{"compound": "HNMe2 adsorbed on Si(110), with one H on each top Si atom", "system": "coverage 0.80 per nm², intact", "method": "r²SCAN+rVV10", "nearest nonbonded approach of adsorbate N to surface Si [angstrom]": 3.09}